Relaxed structures from a DFT study of Hf at the coincidence interface of Mo(110) with Ti-terminated TiN(111)

They can include metastable forms and reference structures, such as a clean host or a free molecule. Learned potentials proposed many of the starting structures, and made any amorphous part.

A periodic cell (HfMo83N39Ti52), relaxed in r2SCAN with the first 40 atoms held:
175
Lattice="7.2762 2.5725 0 -1.819 12.8626 0 1.4082 1.3979 23.1221" pbc="T T T"
N 3.259 3.461 18.85
N 6.189 3.461 18.849
N 0.016 13.747 18.849
N 1.681 6.017 18.855
N 4.643 6.024 18.851
N 7.595 6.029 18.851
N 3.031 8.578 18.867
N 5.992 8.583 18.862
N 7.358 11.148 18.868
N 1.496 11.155 18.86
N 4.421 11.15 18.865
N 2.935 13.741 18.851
N 5.852 13.734 18.855
Ti 1.846 2.611 20.042
Ti 4.768 2.605 20.049
Ti 3.209 5.189 20.025
Ti 6.176 5.189 20.032
Ti 1.546 7.737 20.031
Ti 4.521 7.745 20.024
Ti 7.502 7.755 20.022
Ti 2.92 10.304 20.05
Ti 5.861 10.306 20.041
Ti -0.001 10.304 20.053
Ti 1.472 12.885 20.053
Ti 4.369 12.88 20.054
Ti 5.852 15.462 20.052
Mo 3.229 3.897 22.427
Mo 5.931 3.897 22.409
Mo 2.426 6.517 22.389
Mo 5.132 6.501 22.402
Mo 7.82 6.482 22.423
Mo 1.534 9.121 22.399
Mo 4.26 9.118 22.399
Mo 6.982 9.105 22.392
Mo 0.562 11.66 22.371
Mo 3.323 11.675 22.378
Mo 6.073 11.687 22.39
Mo -0.437 14.193 22.389
Mo 2.311 14.204 22.375
Mo 5.072 14.217 22.37
Mo 0.954 1.242 1.494
Mo 0.056 3.821 1.52
Mo 2.774 3.82 1.514
Mo 5.5 3.819 1.5
Mo 1.895 6.393 1.503
Mo 4.615 6.394 1.517
Mo 0.981 8.973 1.469
Mo 3.714 8.969 1.474
Mo 6.444 8.969 1.492
Mo 0.05 11.542 1.466
Mo 2.784 11.546 1.467
Mo 5.52 11.547 1.465
Mo 1.863 14.108 1.477
Mo 4.593 14.111 1.47
Mo 1.876 2.533 3.722
Mo 4.598 2.536 3.712
Mo 0.969 5.108 3.721
Mo 3.699 5.106 3.721
Mo 6.426 5.105 3.725
Mo 0.065 7.679 3.7
Mo 2.791 7.681 3.707
Mo 5.515 7.681 3.716
Mo -0.85 10.254 3.686
Mo 1.885 10.251 3.69
Mo 4.612 10.256 3.705
Mo 0.96 12.825 3.708
Mo 3.689 12.83 3.692
Mo 5.502 15.402 3.703
Mo 1.885 6.389 5.938
Mo 0.975 8.962 5.925
Mo 3.699 8.955 5.926
Mo 6.427 8.96 5.937
Mo 2.786 11.545 5.923
Mo 5.499 11.522 5.889
Mo 0.076 11.566 5.895
Mo 1.883 14.125 5.944
Mo 4.605 14.121 5.938
Mo 0.972 1.258 5.955
Mo 0.055 3.823 5.959
Mo 2.783 3.826 5.963
Mo 5.51 3.828 5.954
Mo 4.604 6.392 5.955
Mo 0.061 7.632 8.144
Mo 1.936 10.248 8.132
Mo 4.591 10.245 8.136
Mo 1.891 2.54 8.195
Mo 4.613 2.548 8.194
Mo 0.949 5.108 8.185
Mo 3.688 5.104 8.193
Mo 6.428 5.104 8.196
Mo 2.768 7.673 8.165
Mo 5.487 7.674 8.175
Hf -0.83 10.255 8.151
Mo 0.992 12.843 8.176
Mo 3.67 12.841 8.162
Mo 5.512 15.45 8.182
Mo 1.024 1.277 10.417
Mo 2.769 3.819 10.412
Mo 5.532 3.836 10.423
Mo 1.809 6.347 10.394
Mo 4.543 6.357 10.393
Mo 7.287 6.371 10.403
Mo 3.632 8.931 10.402
Mo 6.357 8.926 10.393
Mo 0.911 8.963 10.402
Mo 5.48 11.523 10.421
Mo 0.156 11.602 10.405
Mo 2.82 11.575 10.364
Mo 1.961 14.161 10.411
Mo 4.695 14.158 10.394
Ti 1.809 2.601 12.733
Ti 4.705 2.596 12.733
Ti 0.346 5.177 12.739
Ti 3.274 5.179 12.735
Ti 6.185 5.177 12.734
Ti 4.672 7.748 12.748
Ti 1.421 12.877 12.739
Ti 5.784 15.457 12.741
Ti 1.706 7.746 12.754
Ti 0.04 10.293 12.768
Ti 3.023 10.299 12.759
Ti 6.006 10.303 12.774
Ti 4.359 12.873 12.756
N 3.256 1.738 13.936
N 1.776 4.329 13.922
N 4.697 4.324 13.928
N 7.615 4.317 13.934
N 0.23 6.9 13.921
N 3.18 6.906 13.915
N 6.122 6.905 13.919
N 1.576 9.462 13.932
N 4.539 9.467 13.926
N 0.009 12.022 13.938
N 2.944 12.023 13.934
N 5.892 12.027 13.939
N 4.359 14.595 13.939
Ti 3.223 3.463 15.132
Ti 6.148 3.458 15.131
Ti 1.702 6.045 15.136
Ti 4.64 6.044 15.135
Ti 7.572 6.039 15.132
Ti 0.137 8.606 15.144
Ti 3.088 8.612 15.14
Ti 6.037 8.615 15.141
Ti 1.513 11.171 15.136
Ti 4.462 11.174 15.141
Ti -0.02 13.743 15.131
Ti 2.91 13.742 15.131
Ti 5.847 13.74 15.136
N 1.792 2.599 16.388
N 4.72 2.597 16.391
N 3.198 5.17 16.385
N 6.136 5.171 16.385
N 1.631 7.74 16.394
N 4.581 7.741 16.389
N 7.531 7.742 16.387
N 0.067 10.312 16.402
N 3.008 10.312 16.4
N 5.956 10.312 16.399
N 1.477 12.884 16.398
N 4.407 12.883 16.401
N 5.827 15.459 16.395
Ti 1.749 4.311 17.649
Ti 3.123 6.874 17.644
Ti 6.075 6.879 17.645
Ti 1.563 9.438 17.65
Ti 4.503 9.437 17.648
Ti 7.449 9.441 17.646
Ti 4.693 4.313 17.653
Ti 7.632 4.315 17.656
Ti 0.048 12.021 17.655
Ti 2.974 12.016 17.653
Ti 5.904 12.012 17.652
Ti 1.47 14.602 17.656
Ti 4.398 14.598 17.656

A periodic cell (HfMo83N39Ti52), relaxed in r2SCAN with the first 40 atoms held:
175
Lattice="7.2762 2.5725 0 -1.819 12.8626 0 1.4082 1.3979 23.1221" pbc="T T T"
N 3.259 3.461 18.85
N 6.189 3.461 18.849
N 0.016 13.747 18.849
N 1.681 6.017 18.855
N 4.643 6.024 18.851
N 7.595 6.029 18.851
N 3.031 8.578 18.867
N 5.992 8.583 18.862
N 7.358 11.148 18.868
N 1.496 11.155 18.86
N 4.421 11.15 18.865
N 2.935 13.741 18.851
N 5.852 13.734 18.855
Ti 1.846 2.611 20.042
Ti 4.768 2.605 20.049
Ti 3.209 5.189 20.025
Ti 6.176 5.189 20.032
Ti 1.546 7.737 20.031
Ti 4.521 7.745 20.024
Ti 7.502 7.755 20.022
Ti 2.92 10.304 20.05
Ti 5.861 10.306 20.041
Ti -0.001 10.304 20.053
Ti 1.472 12.885 20.053
Ti 4.369 12.88 20.054
Ti 5.852 15.462 20.052
Mo 3.229 3.897 22.427
Mo 5.931 3.897 22.409
Mo 2.426 6.517 22.389
Mo 5.132 6.501 22.402
Mo 7.82 6.482 22.423
Mo 1.534 9.121 22.399
Mo 4.26 9.118 22.399
Mo 6.982 9.105 22.392
Mo 0.562 11.66 22.371
Mo 3.323 11.675 22.378
Mo 6.073 11.687 22.39
Mo -0.437 14.193 22.389
Mo 2.311 14.204 22.375
Mo 5.072 14.217 22.37
Mo 0.953 1.245 1.494
Mo 0.056 3.823 1.522
Mo 2.776 3.821 1.514
Mo 5.5 3.817 1.499
Mo 1.894 6.396 1.506
Mo 4.614 6.396 1.522
Mo 0.98 8.974 1.471
Mo 3.714 8.975 1.474
Mo 6.444 8.971 1.489
Mo 0.05 11.544 1.463
Mo 2.783 11.548 1.462
Mo 5.52 11.551 1.462
Mo 1.864 14.106 1.479
Mo 4.595 14.111 1.47
Mo 1.884 2.533 3.716
Mo 4.607 2.537 3.712
Mo 0.968 5.112 3.713
Mo 3.705 5.106 3.72
Mo 6.431 5.11 3.729
Mo 0.055 7.69 3.699
Mo 2.784 7.684 3.716
Mo 5.509 7.689 3.711
Mo -0.85 10.258 3.693
Mo 1.879 10.259 3.695
Mo 4.604 10.26 3.696
Mo 0.964 12.831 3.702
Mo 3.695 12.831 3.693
Mo 5.511 15.402 3.709
Mo 0.04 3.805 5.917
Mo 1.893 6.421 5.908
Mo 4.605 6.4 5.946
Mo 0.969 8.982 5.926
Mo 3.7 8.987 5.925
Mo 6.421 8.98 5.932
Mo 0.061 11.548 5.937
Mo 2.785 11.552 5.932
Mo 5.508 11.555 5.919
Mo 1.889 14.114 5.943
Mo 4.612 14.116 5.944
Mo 0.97 1.248 5.955
Mo 2.791 3.821 5.954
Mo 5.516 3.817 5.955
Mo 0.027 7.739 8.142
Mo -0.831 10.262 8.146
Mo 1.894 10.268 8.136
Mo 4.602 10.27 8.138
Mo 1.902 2.494 8.195
Mo 4.62 2.533 8.194
Hf 0.948 5.115 8.184
Mo 3.732 5.101 8.195
Mo 6.415 5.1 8.2
Mo 2.777 7.7 8.159
Mo 5.446 7.696 8.17
Mo 0.98 12.841 8.17
Mo 3.714 12.837 8.161
Mo 5.522 15.404 8.181
Mo 1.021 1.265 10.416
Mo 2.768 3.812 10.419
Mo 5.533 3.814 10.422
Mo 1.819 6.393 10.437
Mo 4.539 6.362 10.399
Mo 7.262 6.359 10.443
Mo 6.371 8.935 10.395
Mo 0.925 8.975 10.396
Mo 3.644 8.969 10.404
Mo 0.13 11.583 10.364
Mo 2.82 11.578 10.358
Mo 5.504 11.566 10.383
Mo 1.961 14.138 10.411
Mo 4.694 14.149 10.385
Ti 1.812 2.593 12.739
Ti 4.707 2.592 12.732
Ti 0.346 5.176 12.748
Ti 3.276 5.173 12.741
Ti 6.186 5.171 12.733
Ti 4.675 7.745 12.748
Ti 1.423 12.872 12.74
Ti 4.36 12.866 12.75
Ti 5.787 15.449 12.733
Ti 1.71 7.743 12.765
Ti 0.043 10.292 12.759
Ti 3.022 10.295 12.763
Ti 6.005 10.305 12.761
N 3.258 1.733 13.936
N 1.777 4.325 13.926
N 4.698 4.319 13.93
N 7.616 4.313 13.933
N 0.227 6.9 13.922
N 3.183 6.903 13.919
N 6.123 6.902 13.922
N 1.575 9.463 13.933
N 4.54 9.466 13.925
N 0.01 12.018 13.936
N 2.947 12.021 13.935
N 5.894 12.025 13.934
N 4.36 14.592 13.935
Ti 3.225 3.46 15.133
Ti 6.151 3.456 15.13
Ti 1.704 6.042 15.14
Ti 4.641 6.041 15.138
Ti 7.573 6.037 15.135
Ti 0.138 8.605 15.143
Ti 3.09 8.609 15.143
Ti 6.037 8.616 15.139
Ti 1.515 11.168 15.135
Ti 4.463 11.171 15.139
Ti -0.019 13.74 15.131
Ti 2.912 13.738 15.129
Ti 5.848 13.738 15.132
N 1.793 2.596 16.389
N 4.721 2.595 16.391
N 3.2 5.168 16.386
N 6.137 5.168 16.386
N 1.631 7.74 16.395
N 4.582 7.74 16.39
N 7.53 7.74 16.387
N 0.067 10.31 16.401
N 3.009 10.312 16.401
N 5.956 10.312 16.398
N 1.478 12.883 16.397
N 4.408 12.883 16.399
N 5.827 15.456 16.395
Ti 1.749 4.311 17.65
Ti 3.123 6.874 17.645
Ti 6.075 6.879 17.645
Ti 4.503 9.437 17.648
Ti 7.449 9.44 17.646
Ti 4.694 4.313 17.653
Ti 7.632 4.314 17.657
Ti 1.563 9.437 17.651
Ti 0.048 12.02 17.654
Ti 2.974 12.016 17.653
Ti 5.904 12.012 17.653
Ti 1.47 14.602 17.657
Ti 4.398 14.598 17.656

A periodic cell (HfMo83N39Ti52), relaxed in r2SCAN with the first 40 atoms held:
175
Lattice="7.2762 2.5725 0 -1.819 12.8626 0 1.4082 1.3979 23.1221" pbc="T T T"
N 3.259 3.461 18.85
N 6.189 3.461 18.849
N 0.016 13.747 18.849
N 1.681 6.017 18.855
N 4.643 6.024 18.851
N 7.595 6.029 18.851
N 3.031 8.578 18.867
N 5.992 8.583 18.862
N 7.358 11.148 18.868
N 1.496 11.155 18.86
N 4.421 11.15 18.865
N 2.935 13.741 18.851
N 5.852 13.734 18.855
Ti 1.846 2.611 20.042
Ti 4.768 2.605 20.049
Ti 3.209 5.189 20.025
Ti 6.176 5.189 20.032
Ti 1.546 7.737 20.031
Ti 4.521 7.745 20.024
Ti 7.502 7.755 20.022
Ti 2.92 10.304 20.05
Ti 5.861 10.306 20.041
Ti -0.001 10.304 20.053
Ti 1.472 12.885 20.053
Ti 4.369 12.88 20.054
Ti 5.852 15.462 20.052
Mo 3.229 3.897 22.427
Mo 5.931 3.897 22.409
Mo 2.426 6.517 22.389
Mo 5.132 6.501 22.402
Mo 7.82 6.482 22.423
Mo 1.534 9.121 22.399
Mo 4.26 9.118 22.399
Mo 6.982 9.105 22.392
Mo 0.562 11.66 22.371
Mo 3.323 11.675 22.378
Mo 6.073 11.687 22.39
Mo -0.437 14.193 22.389
Mo 2.311 14.204 22.375
Mo 5.072 14.217 22.37
Mo 0.953 1.244 1.49
Mo 0.057 3.821 1.521
Mo 2.775 3.82 1.514
Mo 5.5 3.818 1.502
Mo 1.894 6.395 1.508
Mo 4.615 6.392 1.516
Mo 0.98 8.974 1.47
Mo 3.715 8.97 1.477
Mo 6.445 8.965 1.486
Mo 0.049 11.543 1.464
Mo 2.784 11.546 1.463
Mo 5.519 11.547 1.469
Mo 1.865 14.105 1.484
Mo 4.594 14.113 1.466
Mo 1.877 2.533 3.721
Mo 4.601 2.535 3.716
Mo 0.97 5.107 3.721
Mo 3.7 5.107 3.724
Mo 6.429 5.105 3.721
Mo 0.063 7.684 3.71
Mo 2.792 7.679 3.705
Mo 5.519 7.681 3.713
Mo -0.854 10.258 3.689
Mo 1.881 10.255 3.687
Mo 4.615 10.252 3.694
Mo 0.957 12.831 3.696
Mo 3.692 12.825 3.702
Mo 5.505 15.4 3.707
Mo 0.967 1.256 5.948
Mo 1.878 6.387 5.944
Mo 4.612 6.39 5.944
Mo 0.953 8.947 5.89
Mo 3.706 8.961 5.929
Mo 6.429 8.956 5.932
Mo 5.515 11.545 5.921
Mo 0.055 11.55 5.931
Mo 2.803 11.568 5.889
Mo 1.885 14.121 5.948
Mo 4.612 14.127 5.936
Mo 0.057 3.82 5.96
Mo 2.785 3.824 5.963
Mo 5.516 3.826 5.963
Mo 0.034 7.673 8.146
Mo 4.652 10.248 8.132
Mo -0.88 10.266 8.146
Hf 1.889 10.253 8.143
Mo 1.888 2.534 8.196
Mo 4.626 2.543 8.191
Mo 0.946 5.1 8.186
Mo 3.686 5.106 8.192
Mo 6.426 5.105 8.196
Mo 2.786 7.631 8.158
Mo 5.499 7.671 8.179
Mo 3.724 12.842 8.165
Mo 0.969 12.88 8.17
Mo 5.528 15.415 8.185
Mo 1.021 1.277 10.42
Mo 2.771 3.814 10.412
Mo 5.536 3.833 10.415
Mo 1.81 6.35 10.39
Mo 4.546 6.353 10.4
Mo 7.29 6.368 10.403
Mo 0.9 8.939 10.433
Mo 3.634 8.949 10.403
Mo 6.358 8.92 10.395
Mo 0.132 11.587 10.373
Mo 2.847 11.596 10.4
Mo 5.505 11.556 10.383
Mo 1.96 14.151 10.408
Mo 4.698 14.168 10.393
Ti 1.81 2.6 12.734
Ti 4.706 2.596 12.733
Ti 0.346 5.177 12.738
Ti 3.274 5.178 12.733
Ti 6.186 5.176 12.734
Ti 4.673 7.749 12.745
Ti 1.422 12.879 12.747
Ti 4.357 12.87 12.749
Ti 5.787 15.453 12.734
Ti 1.708 7.741 12.767
Ti 0.042 10.296 12.767
Ti 3.019 10.295 12.773
Ti 6.005 10.306 12.762
N 3.258 1.738 13.937
N 1.776 4.328 13.922
N 4.698 4.323 13.927
N 7.615 4.316 13.932
N 0.227 6.9 13.919
N 3.183 6.903 13.918
N 6.121 6.905 13.917
N 1.573 9.46 13.937
N 4.539 9.468 13.926
N 0.01 12.021 13.938
N 2.945 12.024 13.938
N 5.891 12.027 13.934
N 4.359 14.595 13.937
Ti 3.224 3.462 15.131
Ti 6.149 3.458 15.13
Ti 1.703 6.043 15.138
Ti 4.64 6.043 15.134
Ti 7.572 6.04 15.133
Ti 0.137 8.605 15.144
Ti 3.089 8.611 15.143
Ti 6.035 8.615 15.138
Ti 1.514 11.169 15.14
Ti 4.462 11.174 15.141
Ti -0.02 13.743 15.13
Ti 2.911 13.74 15.131
Ti 5.847 13.741 15.133
N 1.792 2.598 16.388
N 4.72 2.597 16.391
N 3.199 5.17 16.385
N 6.137 5.17 16.385
N 1.63 7.74 16.395
N 4.582 7.74 16.39
N 7.53 7.742 16.386
N 0.066 10.311 16.402
N 3.009 10.312 16.402
N 5.955 10.312 16.398
N 1.477 12.885 16.398
N 4.407 12.883 16.401
N 5.827 15.458 16.394
Ti 1.748 4.311 17.649
Ti 3.123 6.874 17.644
Ti 6.075 6.879 17.645
Ti 4.503 9.437 17.648
Ti 7.448 9.44 17.645
Ti 4.693 4.314 17.652
Ti 7.632 4.314 17.656
Ti 1.563 9.437 17.651
Ti 0.048 12.021 17.655
Ti 2.974 12.016 17.654
Ti 5.904 12.012 17.652
Ti 1.47 14.603 17.657
Ti 4.398 14.598 17.655

A periodic cell (HfMo83N39Ti52), relaxed in r2SCAN with the first 40 atoms held:
175
Lattice="7.2762 2.5725 0 -1.819 12.8626 0 1.4082 1.3979 23.1221" pbc="T T T"
N 3.259 3.461 18.85
N 6.189 3.461 18.849
N 0.016 13.747 18.849
N 1.681 6.017 18.855
N 4.643 6.024 18.851
N 7.595 6.029 18.851
N 3.031 8.578 18.867
N 5.992 8.583 18.862
N 7.358 11.148 18.868
N 1.496 11.155 18.86
N 4.421 11.15 18.865
N 2.935 13.741 18.851
N 5.852 13.734 18.855
Ti 1.846 2.611 20.042
Ti 4.768 2.605 20.049
Ti 3.209 5.189 20.025
Ti 6.176 5.189 20.032
Ti 1.546 7.737 20.031
Ti 4.521 7.745 20.024
Ti 7.502 7.755 20.022
Ti 2.92 10.304 20.05
Ti 5.861 10.306 20.041
Ti -0.001 10.304 20.053
Ti 1.472 12.885 20.053
Ti 4.369 12.88 20.054
Ti 5.852 15.462 20.052
Mo 3.229 3.897 22.427
Mo 5.931 3.897 22.409
Mo 2.426 6.517 22.389
Mo 5.132 6.501 22.402
Mo 7.82 6.482 22.423
Mo 1.534 9.121 22.399
Mo 4.26 9.118 22.399
Mo 6.982 9.105 22.392
Mo 0.562 11.66 22.371
Mo 3.323 11.675 22.378
Mo 6.073 11.687 22.39
Mo -0.437 14.193 22.389
Mo 2.311 14.204 22.375
Mo 5.072 14.217 22.37
Mo 0.954 1.242 1.49
Mo 0.058 3.822 1.521
Mo 2.776 3.819 1.511
Mo 5.501 3.82 1.505
Mo 1.894 6.396 1.51
Mo 4.615 6.396 1.519
Mo 0.98 8.978 1.466
Mo 3.713 8.974 1.477
Mo 6.445 8.97 1.491
Mo 0.05 11.545 1.464
Mo 2.785 11.55 1.46
Mo 5.521 11.548 1.466
Mo 1.866 14.107 1.48
Mo 4.595 14.112 1.47
Mo 1.884 2.535 3.717
Mo 4.606 2.538 3.716
Mo 0.975 5.108 3.716
Mo 3.703 5.111 3.729
Mo 6.435 5.105 3.719
Mo 0.058 7.685 3.71
Mo 2.783 7.69 3.705
Mo 5.515 7.686 3.708
Mo -0.85 10.259 3.693
Mo 1.877 10.259 3.693
Mo 4.605 10.262 3.694
Mo 0.964 12.831 3.699
Mo 3.695 12.831 3.695
Mo 5.512 15.403 3.709
Mo 1.881 6.4 5.939
Mo 4.59 6.377 5.912
Mo 0.97 8.989 5.921
Mo 3.694 8.982 5.927
Mo 6.444 8.994 5.902
Mo 0.062 11.551 5.938
Mo 2.781 11.556 5.921
Mo 5.516 11.557 5.924
Mo 4.614 14.12 5.944
Mo 0.979 1.251 5.95
Mo 0.064 3.821 5.951
Mo 2.787 3.817 5.955
Mo 5.516 3.821 5.959
Mo 1.886 14.115 5.951
Mo 0.058 7.7 8.143
Mo -0.825 10.269 8.147
Mo 1.887 10.271 8.14
Mo 4.588 10.311 8.133
Mo 1.889 2.529 8.199
Mo 4.612 2.538 8.19
Mo 1 5.103 8.188
Mo 3.68 5.1 8.196
Mo 6.444 5.065 8.195
Mo 2.719 7.698 8.155
Hf 5.493 7.688 8.173
Mo 0.986 12.839 8.171
Mo 3.72 12.836 8.159
Mo 5.528 15.411 8.182
Mo 1.027 1.264 10.42
Mo 2.771 3.799 10.419
Mo 5.535 3.824 10.418
Mo 4.518 6.349 10.431
Mo 1.81 6.357 10.392
Mo 7.289 6.369 10.41
Mo 0.931 8.984 10.4
Mo 3.653 8.951 10.402
Mo 6.382 8.972 10.439
Mo 0.131 11.586 10.365
Mo 2.823 11.584 10.367
Mo 5.508 11.566 10.379
Mo 1.96 14.141 10.403
Mo 4.696 14.154 10.385
Ti 1.81 2.597 12.732
Ti 4.707 2.592 12.732
Ti 0.346 5.173 12.747
Ti 3.274 5.173 12.736
Ti 6.188 5.17 12.739
Ti 1.424 12.872 12.741
Ti 4.359 12.868 12.749
Ti 5.787 15.45 12.735
Ti 1.705 7.74 12.757
Ti 4.673 7.748 12.758
Ti 0.043 10.291 12.759
Ti 3.019 10.295 12.761
Ti 6.005 10.306 12.77
N 3.257 1.735 13.934
N 1.776 4.325 13.925
N 4.698 4.32 13.928
N 7.616 4.312 13.933
N 0.228 6.899 13.922
N 3.181 6.903 13.919
N 6.123 6.901 13.922
N 1.574 9.459 13.933
N 4.539 9.467 13.928
N 0.01 12.019 13.936
N 2.946 12.021 13.935
N 5.893 12.028 13.936
N 4.359 14.592 13.936
Ti 3.225 3.461 15.132
Ti 6.149 3.455 15.132
Ti 1.704 6.044 15.14
Ti 4.641 6.04 15.136
Ti 7.573 6.037 15.135
Ti 0.138 8.603 15.145
Ti 3.088 8.611 15.142
Ti 6.036 8.613 15.143
Ti 1.515 11.168 15.135
Ti 4.461 11.172 15.14
Ti -0.019 13.741 15.129
Ti 2.911 13.738 15.129
Ti 5.848 13.738 15.132
N 1.793 2.596 16.388
N 4.721 2.595 16.391
N 3.199 5.168 16.385
N 6.137 5.169 16.386
N 1.63 7.74 16.395
N 4.581 7.74 16.39
N 7.531 7.74 16.387
N 0.067 10.311 16.401
N 3.009 10.311 16.401
N 5.956 10.313 16.399
N 1.478 12.883 16.397
N 4.408 12.883 16.4
N 5.828 15.457 16.394
Ti 1.749 4.31 17.65
Ti 3.123 6.873 17.644
Ti 6.076 6.878 17.646
Ti 4.503 9.437 17.649
Ti 7.449 9.44 17.647
Ti 4.693 4.313 17.653
Ti 7.632 4.314 17.656
Ti 1.562 9.437 17.65
Ti 0.047 12.02 17.655
Ti 2.974 12.015 17.654
Ti 5.904 12.012 17.653
Ti 1.47 14.602 17.656
Ti 4.398 14.598 17.655

A periodic cell (HfMo83N39Ti52), relaxed in r2SCAN with the first 40 atoms held:
175
Lattice="7.2762 2.5725 0 -1.819 12.8626 0 1.4082 1.3979 23.1221" pbc="T T T"
N 3.259 3.461 18.85
N 6.189 3.461 18.849
N 0.016 13.747 18.849
N 1.681 6.017 18.855
N 4.643 6.024 18.851
N 7.595 6.029 18.851
N 3.031 8.578 18.867
N 5.992 8.583 18.862
N 7.358 11.148 18.868
N 1.496 11.155 18.86
N 4.421 11.15 18.865
N 2.935 13.741 18.851
N 5.852 13.734 18.855
Ti 1.846 2.611 20.042
Ti 4.768 2.605 20.049
Ti 3.209 5.189 20.025
Ti 6.176 5.189 20.032
Ti 1.546 7.737 20.031
Ti 4.521 7.745 20.024
Ti 7.502 7.755 20.022
Ti 2.92 10.304 20.05
Ti 5.861 10.306 20.041
Ti -0.001 10.304 20.053
Ti 1.472 12.885 20.053
Ti 4.369 12.88 20.054
Ti 5.852 15.462 20.052
Mo 3.229 3.897 22.427
Mo 5.931 3.897 22.409
Mo 2.426 6.517 22.389
Mo 5.132 6.501 22.402
Mo 7.82 6.482 22.423
Mo 1.534 9.121 22.399
Mo 4.26 9.118 22.399
Mo 6.982 9.105 22.392
Mo 0.562 11.66 22.371
Mo 3.323 11.675 22.378
Mo 6.073 11.687 22.39
Mo -0.437 14.193 22.389
Mo 2.311 14.204 22.375
Mo 5.072 14.217 22.37
Mo 0.952 1.243 1.492
Mo 0.055 3.82 1.519
Mo 2.776 3.82 1.514
Mo 5.5 3.818 1.502
Mo 1.893 6.392 1.501
Mo 4.613 6.396 1.52
Mo 0.977 8.974 1.474
Mo 3.713 8.971 1.478
Mo 6.445 8.968 1.489
Mo 0.05 11.545 1.46
Mo 2.782 11.547 1.462
Mo 5.519 11.548 1.465
Mo 1.863 14.109 1.479
Mo 4.594 14.11 1.473
Mo 1.877 2.534 3.717
Mo 4.6 2.536 3.715
Mo 0.972 5.108 3.718
Mo 3.699 5.107 3.724
Mo 6.428 5.107 3.724
Mo 0.064 7.68 3.699
Mo 2.788 7.685 3.715
Mo 5.518 7.679 3.711
Mo -0.854 10.253 3.7
Mo 1.874 10.259 3.69
Mo 4.608 10.256 3.691
Mo 0.957 12.829 3.7
Mo 3.688 12.832 3.69
Mo 5.506 15.4 3.709
Mo 0.061 3.819 5.949
Mo 1.877 6.385 5.939
Mo 3.68 8.946 5.893
Mo 0.967 8.972 5.923
Mo 6.432 8.962 5.935
Mo 0.058 11.557 5.928
Mo 2.778 11.553 5.926
Mo 5.529 11.569 5.888
Mo 1.876 14.121 5.941
Mo 4.61 14.123 5.94
Mo 0.969 1.255 5.959
Mo 2.784 3.822 5.963
Mo 5.514 3.825 5.962
Mo 4.602 6.389 5.951
Mo 0.089 7.677 8.143
Mo -0.827 10.269 8.15
Mo 1.835 10.266 8.134
Hf 4.6 10.255 8.142
Mo 1.882 2.536 8.195
Mo 4.619 2.539 8.19
Mo 0.953 5.098 8.189
Mo 3.679 5.101 8.192
Mo 6.419 5.107 8.196
Mo 5.512 7.632 8.172
Mo 2.753 7.674 8.164
Mo 0.979 12.845 8.174
Mo 3.695 12.882 8.157
Mo 5.535 15.41 8.181
Mo 1.02 1.274 10.412
Mo 2.769 3.811 10.412
Mo 5.532 3.829 10.414
Mo 1.805 6.342 10.393
Mo 4.54 6.355 10.396
Mo 7.289 6.365 10.411
Mo 3.611 8.929 10.433
Mo 6.355 8.935 10.396
Mo 0.919 8.964 10.403
Mo 0.127 11.596 10.372
Mo 2.814 11.576 10.367
Mo 5.52 11.578 10.418
Mo 1.952 14.152 10.41
Mo 4.69 14.159 10.389
Ti 1.81 2.598 12.734
Ti 4.705 2.595 12.734
Ti 0.347 5.177 12.737
Ti 3.275 5.177 12.732
Ti 6.186 5.174 12.732
Ti 1.425 12.873 12.738
Ti 5.787 15.452 12.735
Ti 1.708 7.742 12.759
Ti 4.677 7.746 12.755
Ti 0.044 10.292 12.76
Ti 3.024 10.299 12.771
Ti 6.007 10.303 12.774
Ti 4.362 12.872 12.757
N 3.258 1.736 13.935
N 1.776 4.327 13.921
N 4.698 4.321 13.927
N 7.616 4.314 13.931
N 0.228 6.9 13.921
N 3.182 6.904 13.916
N 6.124 6.902 13.92
N 1.576 9.461 13.932
N 4.54 9.466 13.929
N 0.011 12.02 13.936
N 2.947 12.023 13.937
N 5.894 12.028 13.939
N 4.36 14.595 13.937
Ti 3.224 3.462 15.131
Ti 6.151 3.456 15.13
Ti 1.703 6.043 15.136
Ti 4.64 6.04 15.136
Ti 7.572 6.038 15.132
Ti 0.14 8.606 15.145
Ti 3.09 8.611 15.143
Ti 6.038 8.614 15.141
Ti 1.515 11.17 15.137
Ti 4.464 11.172 15.144
Ti -0.018 13.743 15.129
Ti 2.911 13.74 15.13
Ti 5.849 13.74 15.134
N 1.793 2.597 16.387
N 4.721 2.597 16.391
N 3.199 5.169 16.385
N 6.137 5.17 16.385
N 1.631 7.74 16.395
N 4.582 7.74 16.39
N 7.532 7.74 16.387
N 0.067 10.311 16.402
N 3.009 10.312 16.402
N 5.957 10.312 16.4
N 1.478 12.884 16.398
N 4.408 12.884 16.401
N 5.827 15.458 16.394
Ti 1.749 4.311 17.649
Ti 3.123 6.873 17.644
Ti 6.075 6.879 17.645
Ti 4.503 9.437 17.649
Ti 7.449 9.44 17.645
Ti 4.694 4.314 17.652
Ti 7.632 4.314 17.655
Ti 1.563 9.437 17.651
Ti 0.047 12.02 17.654
Ti 2.975 12.016 17.654
Ti 5.905 12.012 17.653
Ti 1.47 14.602 17.657
Ti 4.398 14.598 17.657
